| Compound | Space group | System | Theory | Theoretical band gap [eV] |
|---|---|---|---|---|
| SrW2O6 | C2/m | -1% biaxial strain in the (001) plane | HISS+SOC | 3.06 |
| TaIr₅ | Cmmm, #65 | (001) biaxial strain, ε = +1.5% | DFT-LDA | 0.00 |